First-principles data

Q: What does LAK on r2SCAN geometries give for an O vacancy holding one H (charge 0; as H on metal; the missing O was bonded to 1 In, 1 Ga and 1 Zn; nearest metals Zn at 1.9 Å, In at 2.2 Å, Ga at 2.9 Å, Zn at 3.3 Å and Zn at 3.7 Å) in amorphous phase of In-Ga-Zn-O with 1:3:2 cation stoichiometry (remark: not checked against measurements; a learned potential made the glass; this form is never the stable one in HSE06)?
A: The standard deviation of the whole ESR pattern from In, Ga and H hyperfine splittings is 274.1 mT, the standard deviation of the whole ESR pattern from In, Ga and H hyperfine splittings (without the nucleus that adds most) is 21.5 mT and the participation ratio of the spin (as a share of a cell of about 170 atoms) is 0.052.

Q: What does rev-vdW-DF2//r2SCAN+rVV10 give for the reaction O-H* + Mo(cht)(CO)3 → O-Mo(CO)3(cht·H)* (Mo(cht)(CO)3 = tricarbonyl(cycloheptatriene)molybdenum) on Cu2O(100) with 5.6 bridging OH per 100 Å² (model for the native oxide on copper) (1.43 nm² cell) (remark: not checked against measurements)?
A: The reaction energy (from the separated reactants to the adsorbed products) is -0.34 eV.

Task: estimate the r2SCAN meta-GGA result for an O atom (bonded to 4 In at 2.12 to 2.35 Å) in amorphous In-Zn oxide (In:Zn = 5:1) (defect-free, quenched sample 2) (remark: such values missed their lab check; a learned potential made the glass).
Answer: quadrupole coupling C_Q of ¹⁷O 2.52 MHz and field-gradient asymmetry η 0.40

Q: What does PBEsol ΔSCF on r2SCAN+rVV10 geometries give for a Cl atom (bonded to Al; accepting 2 H bonds from N) of intact adsorbed AlMe2Cl on NH2/NH-terminated β-Si3N4(0001) with 6.0 NH2 nm⁻² and 6.0 NH nm⁻² (coverage 0.67 per nm²) (remark: its lab check passed, but had no case like this)?
A: The core-level Cl 2p3/2 binding energy (from the vacuum level of the adsorbate-free surface, calibrated to one measured line) is 202.62 eV.

Task: estimate the HSE06 on r2SCAN geometries result for an O atom (bonded to 1 In and 3 Zn; 2.94 Å from the defect) at an O vacancy holding two H (charge 0; as two H on metals; the missing O was bonded to 1 In, 1 Ga and 1 Zn; nearest metals Zn at 2.6 Å, In at 2.6 Å, Ga at 2.7 Å, Zn at 2.9 Å and Zn at 3.2 Å) in low-density non-crystalline InGaZnO4 (mass density 5.53 g/cm³) (remark: such values missed their lab check; a learned potential made the glass; the sign means little, as η is near 1).
Answer: quadrupole coupling C_Q of ¹⁷O 2.91 MHz

Task: estimate the rev-vdW-DF2 result for decomposition of adsorbed Ir(PF3)3 to adsorbed Ir(PF3)2 and adsorbed PF3 on Al/Ir-terminated IrAl(110) (remark: this method puts whole depositions too far uphill).
Answer: reaction energy (each species adsorbed separately) -0.98 eV

Q: What does ωB97X-D3(BJ) give for gaseous MoCl4I?
A: The dipole moment is 0.55 D.

Q: What does ωB97X-D3(BJ) give for the gas-phase ligand exchange Ru(CH3)Cp(CO)2 + BH3 → RuHCp(CO)2 + BH2CH3?
A: The Ru-H distance (new bond in the first product) is 1.58 Å, the Ru-H Mayer bond order (new bond in the first product) is 0.82, the Hirshfeld charge on the Ru in the first product is 0.26 e, the B-C distance (new bond in the second product) is 1.56 Å, the B-C Mayer bond order (new bond in the second product) is 1.16 and the Hirshfeld charge on the B in the second product is 0.18 e.

Q: What does RPBE on rescaled r2SCAN geometries give for the H-H pair (interstitial H) in Al in Fm-3m (108-site supercell) (remark: not checked against measurements; takes r2SCAN's k-mesh correction, which is too large for this functional)?
A: The binding energy (of the most stable configuration found, positive if they attract) is 0.062 eV.

Task: estimate the r2SCAN meta-GGA result for missing oxygen atom in amorphous In-Zn oxide with an In-to-Zn atomic ratio of 1:1 (162-atom sample no. 7) (remark: a learned potential made the glass; not checked against measurements).
Answer: mean energy over all O sites, relative to the most stable form found (charge +2, each only locally relaxed) 1.40 eV and standard deviation of the energy over all O sites (charge +2, each only locally relaxed) 0.58 eV

Task: estimate the HSE06-D3(BJ)//r2SCAN+rVV10 result for the reaction Ga(C2H5)2* → GaH(C2H5)* + C2H4(g) (β-hydride elimination; the group's β H atom goes to the Ga atom that bore the alkyl) at the two atoms of one dimer (Si-Ga(C2H5)2 and Si-H) on 2×1-reconstructed Si(001) with all other surface sites terminated by H (2.36 nm² cell) (remark: its k-points omit Γ, so the gap may be too wide).
Answer: calculated gap of the thin slab with its surface states (before the step) 2.40 eV, highest occupied level of the slab (before the step, relative to vacuum) -5.46 eV, lowest unoccupied level of the slab (before the step, relative to vacuum) -3.06 eV, calculated gap of the thin slab with its surface states (after the step, with any gaseous product gone) 2.40 eV, highest occupied level of the slab (after the step, with any gaseous product gone, relative to vacuum) -5.54 eV and lowest unoccupied level of the slab (after the step, with any gaseous product gone, relative to vacuum) -3.14 eV

Task: estimate the PBE0-D3(BJ) result for the gas-phase reaction Ti(iPr)(NMe2)3 → Ti(NMe2)3 + iPr.
Answer: Ti-C distance to the leaving ligand in the reactant 2.124 Å, total Wiberg-Mayer bond order to the leaving ligand 0.74, relaxed force constant of the bond that breaks 166 N/m, Bader charge on the leaving ligand in the reactant -0.51 e and electronic dissociation energy to unrelaxed fragments 289 kJ/mol

Task: estimate the DFT (PBEsol) result for GaN (wurtzite), Be content 25% and Si content 25% of cation sites (stress-free, one quasi-random Ga24Be12Si12N48 cell, single domain) (remark: not checked against measurements).
Answer: elastic constant C11 367 GPa, elastic constant C12 118 GPa, elastic constant C13 94 GPa, elastic constant C33 407 GPa and elastic constant C44 108 GPa

Q: What does HSE06 on r2SCAN geometries give for an In atom (neighbours O at 2.16, 2.17, 2.17 and 2.23 Å; H at 1.76 Å; nearest metal Zn at 3.05 Å; 1.76 Å from the defect) at an O vacancy holding two H (charge +2; as one H on metal and a hydroxyl; the missing O was bonded to 3 In; nearest metals In at 2.1 Å, In at 2.2 Å, In at 2.9 Å, Zn at 3.5 Å and In at 3.6 Å) in amorphous In-Zn oxide (In:Zn = 1:5) (remark: such values missed their lab check, which had only other elements; a learned potential made the glass)?
A: The quadrupole coupling C_Q of ¹¹⁵In is -219 MHz and the field-gradient asymmetry η is 0.56.

Q: What does HSE06 ΔSCF on r2SCAN+rVV10 geometries give for an O atom (bonded to C; one of 10 alike) of gaseous dimanganese decacarbonyl (Mn2(CO)10) (isolated molecule) (remark: its lab check passed, but lacked some of these elements)?
A: The core-level O 1s binding energy (from the vacuum level, calibrated to one measured line) is 539.83 eV and the core-level O 1s binding-energy shift (relative to O bonded to 2 H in gaseous H2O) is -0.07 eV.

Task: estimate the rev-vdW-DF2 result for N2O adsorbed on Ru(0001) precovered with 1.3 PhEt per nm² (1.59 nm² cell, PhEt: ethylbenzene) (remark: this method missed its lab check on clean surfaces).
Answer: adsorption energy (negative if bound) -1.45 eV